* PtPd2Cd (C2/m): rSCAN density of electronic states g(E) within roughly 0.2 eV on either side of the Fermi level 0.785 states/eV per atom, mean carrier speed at the Fermi energy 3.532 10⁵ m/s
* MoVS3Te (P3m1), +2.4% biaxial strain in the (0001) plane: PBE+D3(BJ) (remark: doubtful: the average over energy may be far from the value at the Fermi level itself, and can even change the other way) density of electronic states g(E) within roughly 0.2 eV on either side of the Fermi level 0.401 states/eV per atom, spin polarisation in the vicinity of the Fermi level -60.64 %
* ordered CdSe0.75S0.25 (Pm-3m), -1% (001) biaxial strain: DFT (LDA) (remark: doubtful) density of electronic states g(E) within roughly 0.2 eV on either side of the Fermi level 0.188 states/eV per atom
* CuSn (P63/mmc), in the AuSn lattice: DFT-r2SCAN density of electronic states g(E) within roughly 0.2 eV on either side of the Fermi level 0.396 states/eV per atom, mean carrier speed at the Fermi energy 10.50 10⁵ m/s
* Zr4CN3 (Cmmm), +1% uniaxial strain along [001]: DFT-PBE density of electronic states g(E) within roughly 0.2 eV on either side of the Fermi level 0.293 states/eV per atom, total energy per atom referenced to zero strain 1.352 meV atom⁻¹, stress along the uniaxial loading direction (positive for tension) 3.638 GPa
* GeZr2O6 (I4/mmm): DFT-PBEsol (remark: doubtful) density of electronic states g(E) within roughly 0.2 eV on either side of the Fermi level 0.017 states/eV per atom
* Cu2TiPd (P4/mmm), in the Cu2ZrPd lattice: DFT-PBE density of electronic states g(E) within roughly 0.2 eV on either side of the Fermi level 1.177 states/eV per atom, mean carrier speed at the Fermi energy 2.387 10⁵ m/s
* Ag3Cu2NiSn2 (Pm), +1.5% (001) biaxial strain: DFT-PBEsol density of electronic states g(E) within roughly 0.2 eV on either side of the Fermi level 0.354 states/eV per atom, total energy per atom referenced to zero strain 3.246 meV atom⁻¹, half-trace of the in-plane stress tensor (compression negative) 2.250 GPa
* Ta2RuCu (P4mm): DFT (LDA) density of electronic states g(E) within roughly 0.2 eV on either side of the Fermi level 0.494 states/eV per atom, mean carrier speed at the Fermi energy 3.930 10⁵ m/s
* Ir3Ag3Sb2 (P4mm): DFT-PBEsol density of electronic states g(E) within roughly 0.2 eV on either side of the Fermi level 0.475 states/eV per atom
* ReSSe (R3m), on the lattice of WSSe: DFT-r2SCAN density of electronic states g(E) within roughly 0.2 eV on either side of the Fermi level 0.878 states/eV per atom, mean carrier speed at the Fermi energy 2.686 10⁵ m/s
* Ru2CoNi (Fm-3m), pressurized to 6 GPa: DFT (LDA) density of electronic states g(E) within roughly 0.2 eV on either side of the Fermi level 1.545 states/eV per atom, spin polarisation in the vicinity of the Fermi level -45.83 %, maximum local spin moment 1.114 μ_B
* TaWO4 (Cmmm): LAK density of electronic states g(E) within roughly 0.2 eV on either side of the Fermi level 0.426 states/eV per atom
* TaSSe (P63mc): PBE+D3(BJ) density of electronic states g(E) within roughly 0.2 eV on either side of the Fermi level 0.796 states/eV per atom
* Ti3VO6 (Pm), +2% uniaxial deformation along [010]: DFT-PBE density of electronic states g(E) within roughly 0.2 eV on either side of the Fermi level 0.399 states/eV per atom, spin polarisation in the vicinity of the Fermi level -5.37 %, maximum local spin moment 0.412 μ_B
* Hf4CN3 (Cmmm): DFT-PBE density of electronic states g(E) within roughly 0.2 eV on either side of the Fermi level 0.241 states/eV per atom
* Ru2FeSn (Fm-3m): DFT-r2SCAN density of electronic states g(E) within roughly 0.2 eV on either side of the Fermi level 0.462 states/eV per atom, mean carrier speed at the Fermi energy 4.561 10⁵ m/s, spin polarisation in the vicinity of the Fermi level 19.44 %, Hill shear modulus 101.0 GPa, polycrystalline Young's modulus (Hill) 262.5 GPa, C11 318.8 GPa
* PdFeZn2 (P4/mmm): DFT-r2SCAN density of electronic states g(E) within roughly 0.2 eV on either side of the Fermi level 0.376 states/eV per atom, mean carrier speed at the Fermi energy 5.813 10⁵ m/s, spin polarisation in the vicinity of the Fermi level -36.99 %, maximum local spin moment 2.799 μ_B
* TaSnTe4 (P2/m): DFT (LDA) density of electronic states g(E) within roughly 0.2 eV on either side of the Fermi level 0.433 states/eV per atom
* RuRhCo8 (P3m1), +2% uniaxial strain along [11-20], other dimensions held: DFT-PBE density of electronic states g(E) within roughly 0.2 eV on either side of the Fermi level 1.056 states/eV per atom, spin polarisation in the vicinity of the Fermi level -38.98 %, maximum local spin moment 1.757 μ_B, total energy per atom referenced to zero strain 4.952 meV atom⁻¹, stress along the uniaxial loading direction (positive for tension) 6.890 GPa
* AuInAs2 (P4/mmm): DFT-PBE density of electronic states g(E) within roughly 0.2 eV on either side of the Fermi level 0.464 states/eV per atom, mean carrier speed at the Fermi energy 8.516 10⁵ m/s
* ordered Nb0.5Ta0.5C (P-6m2): DFT-r2SCAN density of electronic states g(E) within roughly 0.2 eV on either side of the Fermi level 0.442 states/eV per atom, mean carrier speed at the Fermi energy 6.083 10⁵ m/s
* Fe2MnPd2Ni3 (Pmm2): DFT (LDA) (remark: not the ground state) density of electronic states g(E) within roughly 0.2 eV on either side of the Fermi level 0.966 states/eV per atom, spin polarisation in the vicinity of the Fermi level -64.49 %, maximum local spin moment 3.610 μ_B
* TiVSi4 (F222), -2.4% (100) biaxial strain: revPBE density of electronic states g(E) within roughly 0.2 eV on either side of the Fermi level 0.296 states/eV per atom
* SbBP2 (P3m1): DFT-PBE density of electronic states g(E) within roughly 0.2 eV on either side of the Fermi level 0.289 states/eV per atom, mean carrier speed at the Fermi energy 3.703 10⁵ m/s, C11 140.6 GPa, C12 10.16 GPa, C13 -3.56 GPa, C33 13.81 GPa
* Ti2TaNbRu4 (Pmmm): DFT-r2SCAN density of electronic states g(E) within roughly 0.2 eV on either side of the Fermi level 0.687 states/eV per atom
* Pt3Cd3Sn2 (Pm), ε = +3% along [001], all other strain components zero: DFT-PBE density of electronic states g(E) within roughly 0.2 eV on either side of the Fermi level 0.371 states/eV per atom, total energy per atom referenced to zero strain 4.752 meV atom⁻¹, stress along the uniaxial loading direction (positive for tension) 2.273 GPa
* Pt2Si (P-62m), +1.2% uniaxial deformation along [0001]: DFT-PBE density of electronic states g(E) within roughly 0.2 eV on either side of the Fermi level 0.213 states/eV per atom, total energy per atom referenced to zero strain 0.547 meV atom⁻¹, stress along the uniaxial loading direction (positive for tension) 1.188 GPa
* ordered Zr0.5Ti0.5Pb (Pmma), +3% uniaxial deformation along [100]: LAK density of electronic states g(E) within roughly 0.2 eV on either side of the Fermi level 0.395 states/eV per atom
* β-PdCu: WC (remark: doubtful) density of electronic states g(E) within roughly 0.2 eV on either side of the Fermi level 0.649 states/eV per atom
* WAlN2 (P3m1): DFT-PBE density of electronic states g(E) within roughly 0.2 eV on either side of the Fermi level 0.684 states/eV per atom, mean carrier speed at the Fermi energy 2.367 10⁵ m/s
* Co3Cu3Sn2 (Pmm2): DFT-PBE density of electronic states g(E) within roughly 0.2 eV on either side of the Fermi level 0.910 states/eV per atom, spin polarisation in the vicinity of the Fermi level -42.45 %, maximum local spin moment 1.015 μ_B